* C on Ga's site with added H near the interface of Al2O3 on cation-terminated In0.5Ga0.5As(001), 2.9 Å into the In0.5Ga0.5As from interface 1, the upper cation-terminated (001) face of In0.5Ga0.5As against Al2O3: HISS (remark: one site in one model; a metastable level in HSE06; the defect moves or rebonds away from this site; the same calculation in HSE06 missed its lab check) thermodynamic charge-state transition energy (+2/+1) from the valence band top of In0.5Ga0.5As 0.75 eV